At the r2SCAN+rVV10//rev-vdW-DF2 level, AlH(CH$_3$)$_2$ on the Al/Rh-terminated (110) surface of RhAl at an initial Cl coverage of 5.9 atoms nm⁻² (supercell area of 1.01 nm²) (remark: the same calculation in rev-vdW-DF2 missed its lab check on clean surfaces; a bond is so stretched that an adsorbate may be little more than its pieces; the layer rearranges into a higher form than its reference, and a lower one may exist; it may split as it lands) shows a ΔE$_{ads}$ (negative for stable adsorption) of -2.55 eV and a weakening of adsorption relative to the clean surface (positive if weaker) of 0.17 eV.

At the rev-vdW-DF2 level, the reaction Cu(dmap)2* → Cu(CH3N(CH2)CH2CH(CH3)O)(dmap)* + H* on Al/Cu-terminated θ-CuAl2(101) (dmap: 1-dimethylamino-2-propoxide) (remark: this method missed its lab check; a bond is so stretched that an adsorbate may be little more than its pieces; it probably has a faster way to split) shows an activation energy from the adsorbed reactant of 2.02 eV.

According to DD-r2SCAN, S on O's site next to interstitial H in monoclinic HfO2 (space group P21/c) (on the O site with 3 Hf neighbours at a mean 2.08 Å, net spin 0 μB at charge +1 and 1 μB at charge 0) (remark: one charge is never the lowest (negative U)) has a mass-weighted structural difference ΔQ = (Σ m$_i$ ΔR_i²)^½ between charge states +1 and 0 of 2.61 amu^½ Å and a max. atomic displacement, +1/0 of 0.20 Å.

According to harmonic transition-state theory on r2SCAN+rVV10//rev-vdW-DF2, the reaction of adsorbed Ir(CH$_2$CHCH$_2$)(CO)$_3$ with adsorbed H to give adsorbed Ir(CO)$_3$ and adsorbed CH$_3$CHCH$_2$ on Ir(211) pre-covered with 5.5 H atoms per nm² (supercell area of 1.82 nm²) (remark: the same calculation in rev-vdW-DF2 missed its lab check on clean surfaces' barriers; an adsorbed state may be short-lived; it may split as it lands; only an estimate, as no saddle converged; may be too fast, as any rise to the separated fragments isn't counted) has a lg(k$_f$/s⁻¹) at 200 °C, site-normalised, unit coverages of 5.7, a lg(k$_f$/s⁻¹) at 300 °C, site-normalised, unit coverages of 6.9 and a lg(k$_f$/s⁻¹) at 400 °C, site-normalised, unit coverages of 7.7.